DFT results

According to PET-OMat-S (machine-learned potential), a neutral Si-on-Sn antisite defect (site 1 of 2) in Sn2Si5Ge7 [P1, no. 1] (28-atom cell, from the pure elements) has an E_form of -0.10 eV.
According to DFT-PBEsol, WCo5 [P-62m] has a DOS within ~0.4 eV of E_F of 1.186 states/eV per atom, a spin polarization near E_F of -16.07 % and a maximum site-projected spin moment of 0.859 μ_B.
According to PET-OMat-S (machine-learned potential), ScZnIn2 [Cmcm] has a Hill-averaged shear modulus G_H of 21.85 GPa, a VRH Young's modulus of 58.25 GPa, a VRH Poisson's ratio of 0.333, a longitudinal wave speed c_L in a polycrystal of 3.618 km/s, a polycrystalline transverse sound velocity of 1.810 km/s and a Θ_D (elastic) of 218.5 K.
At the PET-MAD-S 1.6 (machine-learned potential) level, P substituting for Ge in SnGeSi6 [Pmm2] (1 in 4) shows a substitution energy E_sub of 0.11 eV.
According to DFT-HSE06, Cu2HgSnSe2Te2 [C2, no. 5] has a DOS within ~0.4 eV of E_F of 0.039 states/eV per atom.
According to DFT-PBEsol, a Sc substitutional on Zr in hafnium zirconium germanide (Hf3Zr2Ge3) [P6_3/mcm, no. 193] (1 in 8) has a DOS within ~0.4 eV of E_F of 0.510 states/eV per atom.
According to DFT-r2SCAN, the (110) surface of MgHfNiZn [F-43m] (4.4 Å film) has a vacuum work function of 4.10 eV.
At the DFT-r2SCAN level, the (10-10) surface of Sc-Ag-In-Al compound Sc4Ag2InAl [R-3m, no. 166] (5.6 Å film) shows an average nearest-neighbor distance of 2.845 Å, a geometric slab thickness excluding atomic radii of 3.815 Å and a min. internuclear distance of 2.718 Å.
According to DFT-r2SCAN, SrIrGaO6 [P312] has a volume per atom of 13.6 Å³ per atom.
At the DFT-HSE06 level, the (10-10) surface of Pd-Ni-Au compound Pd2NiAu [R-3m, no. 166] (4.0 Å film) (remark: doubtful: it includes the strain energy of another functional's geometry) shows a surface energy of 1.43 J m⁻².
At the HISS+SOC level, calcium tin phosphide (Ca4SnP) [P4/mmm, no. 123] shows a theoretical E_g of 0.00 eV.
At the DFT-r2SCAN level, the (1 0 0) surface of Ba-La-Rh compound Ba2LaRh [P4/nmm, no. 129] (12.3 Å film) shows a surface energy of 0.57 J m⁻².
According to DFT-r2SCAN, the (1 1 0) surface of Au-Ag-Zn compound Au5Ag4Zn4 [I4/m, no. 87] (14.2 Å film) has a vacuum work function of 4.01 eV.
According to DFT-HSE06, Mg substituting for Ag (site 1 of 2) in Pt3Ag4 [R3] (1 in 16) has a substitution energy E_sub of -1.78 eV.
At the DFT-HSE06 level, a Ga substitutional on Sn (6-fold site) in Pt-Au-Sn compound Pt2AuSn4 [R-3m, no. 166] (1 in 16) shows a DOS within ~0.4 eV of E_F of 0.288 states/eV per atom.
According to PET-OMat-S (machine-learned potential), NiCu2Zn3 [P-3m1] has a volume per atom of 12.6 Å³ per atom.
At the r2SCAN+rVV10 level, BaVS2O8 [R-3, no. 148] shows a maximum site-projected spin moment of 2.448 μ_B.
According to SevenNet-l3i5+D3(BJ) (machine-learned potential), strontium magnesium iodide (SrMg2I6) [C2/m, no. 12] has a volume per atom of 37.2 Å³ per atom.
At the SOGGA level, a Sn substitutional on As (site 1 of 2) in In7N2P3As2 [Cm, no. 8] (25% Sn) (remark: doubtful) shows a total magnetization of the cell of 0.303 μ_B and a maximum site-projected spin moment of 0.059 μ_B.
At the DFT-r2SCAN level, a (0 1 0)-oriented Ga2Al3AsSb4 surface [Cm, no. 8] (8.6 Å film) shows an electron affinity (EA) of 4.00 eV.
At the DFT-PBEsol level, Zr substituting for La in MgLaSn [P-62m] (1 in 9) shows a DOS within ~0.4 eV of E_F of 0.772 states/eV per atom.
According to WC, Sb4SiSe4S4 [Imm2, no. 44] has a formation energy from the elements of -0.34 eV/atom.
At the PET-OMat-S (machine-learned potential) level, the (0001) surface of Fe-Co compound Fe6Co [R-3m, no. 166] (11.3 Å film) shows a surface energy of 2.74 J m⁻².
According to vdW-DF3-opt2, the (11-20) surface of barium tin nitride (Ba3SnN) [P6_3/mmc, no. 194] (7.6 Å film) (remark: doubtful: it includes the strain energy of another functional's geometry) has a surface energy of 0.52 J m⁻².